First-principles data

| formula | space group | theory | result |
|---|---|---|---|
| Ag2Cu3In | P3m1 | vdW-DF2 | DOS within ~0.4 eV of EF 0.307 states/eV per atom |
| Zr3RuO | Cmcm | DFT (PBEsol) | volume 16 Å³/atom |